First-principles data

Q: What does HSE06 hybrid DFT give for Sb(Zn) in ordered Mg0.5Zn0.5Se (P-4m2) (ordered phase of the alloy) (remark: a charge may not be stable)?
A: The upper limit of the stable charge-state range is 3 e.

Task: estimate the DD-RSH-CAM result for Gd on Zn's site in MgZn7Se8 (F-43m) (an ordered alloy, on the 4b site with 4 Se neighbours at a mean 2.47 Å) (remark: this method missed its lab check).
Answer: upper limit of the stable charge-state range 1 e and lowest stable defect charge state 0.00 e

Task: estimate the HSE06 hybrid DFT result for Fe(i) in β-Ga2O3 (remark: a lower state may be missing; a further charge may be stable; this method missed its lab check).
Answer: upper limit of the stable charge-state range 3 e

Q: What does DD-RSH-CAM give for Mg(i) in ordered Ga0.25Al0.75P (P-43m) (ordered phase of the alloy) (remark: a further charge may be stable; a lower state may be missing; this method missed its lab check)?
A: The upper limit of the stable charge-state range is 2 e and the lowest stable defect charge state is 0.00 e.

Q: What does HSE06 hybrid DFT give for Li(Cd) in zinc-blende CdTe (remark: not checked against measurements)?
A: The upper limit of the stable charge-state range is 0.00 e and the lowest stable defect charge state is -1 e.

Task: estimate the r2SCAN with HSE06 band edges result for Pt(Ti) in Pb2ZrTiO6 (R3m) (remark: a further charge may be stable).
Answer: upper limit of the stable charge-state range 4 e and lowest stable defect charge state -2 e

Task: estimate the HSE06 hybrid DFT result for interstitial Mg in InAl3P4 (P-43m) (an ordered alloy) (remark: a lower state may be missing; a further charge may be stable; this method missed its lab check).
Answer: upper limit of the stable charge-state range 2 e

Q: What does r2SCAN+rVV10 with HSE06 band edges give for Si(i) in ordered AlSb0.5As0.5 (P-4m2) (ordered phase of the alloy) (remark: a further charge may be stable; a lower state may be missing)?
A: The upper limit of the stable charge-state range is 2 e and the lowest stable defect charge state is 0.00 e.